Simulation summary

Compound; System; Theory; Remark; Result
Cl-terminated Si(001)-(2×1) under −3.0% in-plane strain; "reaction H2(g) + Cl* → H* + HCl(g) (exchange with a surface group; the two bonds swap partners) at a surface Si atom, 2.22 nm² simulation cell"; ωB97M-V//r2SCAN+rVV10 with a CCSD(T) cluster correction; not checked against measurements; "reactant adsorption energy (negative if bound) -0.04 eV; energy change on going from the separated reactants to the separated products 0.67 eV; ΔE_rxn from the separated reactants to the adsorbed products, prior to desorption 0.51 eV; desorption energy of the gas-phase product 0.16 eV"
Ge(100)-(2×1) with one SH and one H per dimer, all SH on the same side of the dimer row; reaction S-H* + SiMe3(NMe2) → S-SiMe3* + HNMe2 (first ligand exchange), 1.28 nm² simulation cell; RPBE//r2SCAN+rVV10; not checked against measurements; "reactant adsorption energy (negative if bound) 0.27 eV; energy change on going from the separated reactants to the separated products -0.12 eV; ΔE_rxn from the separated reactants to the adsorbed products, prior to desorption -0.05 eV; desorption energy of the gas-phase product -0.07 eV"
α-cristobalite SiO₂(101) with 4.9 single Si-OH groups per nm²; "reaction O-SiH2(NHtBu)* + NH3 → O-SiH2(NH2)* + tBuNH2 (co-reactant's ligand exchange; following O-H* + SiH2(NHtBu)2 → O-SiH2(NHtBu)* + tBuNH2; the grafted Si is bonded to one O of the surface), 1.63 nm² simulation cell"; HSE06-D3(BJ)//r2SCAN+rVV10; not checked against measurements; "reactant adsorption energy (negative if bound) -0.68 eV; energy change on going from the separated reactants to the separated products 0.45 eV; reaction energy at the most stable site found, from separated reactants to separated products 0.17 eV"
NH₂/NH-terminated β-Si₃N₄(0001) (6.0 NH₂ nm⁻², 6.0 NH nm⁻²); reaction N-H* + Hf(NEt2)4 → N-Hf(NEt2)3* + HNEt2 (first ligand exchange), 1.50 nm² simulation cell; r2SCAN+rVV10; not checked against measurements; "reactant adsorption energy (negative if bound) -0.99 eV; energy change on going from the separated reactants to the separated products -0.57 eV; reaction energy at the most stable site found, from separated reactants to separated products -0.68 eV; ΔE_rxn from the separated reactants to the adsorbed products, prior to desorption -0.01 eV"
otherwise H-covered Si(001)-2×1; "reaction SiHCl3(g) → SiHCl2* + Cl* (dissociative adsorption; SiHCl2 goes to the Ge atom and Cl to the Si atom) at the two atoms of one dimer (bare Si and bare Ge), 2.36 nm² cell"; r2SCAN+rVV10; not checked against measurements; "reactant adsorption energy (negative if bound) -0.39 eV; reaction energy relative to the separated reactants -2.19 eV"
InF₃(01-12) facet; "ligand transfer F* + BCl3 → Cl* + BFCl2, which hands Cl to a top In atom (originally bonded to 6 F; already with 1 Cl in place of as many F), in-plane supercell area: 1.17 nm2"; RPBE//r2SCAN+rVV10; not checked against measurements; "reactant adsorption energy before reaction (negative means binding) -0.35 eV; energy change of reaction, separated reactants to products after desorption -0.36 eV; ΔE_rxn (separated reactants → adsorbed products, before desorption) -0.88 eV; desorption energy of the volatile product 0.51 eV"
otherwise H-covered 4H-SiC(000-1); reaction H(g) + Cl* → HCl(g) (abstraction by a radical) at a surface C atom, a neighbouring C bears H, 0.98 nm² cell; RPBE//r2SCAN+rVV10; not checked against measurements; "reactant adsorption energy (negative if bound) 0.04 eV; energy change on going from the separated reactants to the separated products -1.27 eV; ΔE_rxn from the separated reactants to the adsorbed products, prior to desorption -1.20 eV; desorption energy of the gas-phase product -0.07 eV"
m-HfO₂(-111) fluorinated to 18.3 F per nm²; ligand transfer F* + HI → I* + HF, which hands I to a top Hf atom (originally bonded to 5 F and 3 O), in-plane supercell area: 1.31 nm2; RPBE//r2SCAN+rVV10; "not checked against measurements; the starting site has a lower form; the surface is metastable, as it has a lower form"; "reactant adsorption energy before reaction (negative means binding) 0.28 eV; energy change of reaction, separated reactants to products after desorption 0.86 eV; ΔE_rxn (separated reactants → adsorbed products, before desorption) 1.40 eV; desorption energy of the volatile product -0.54 eV"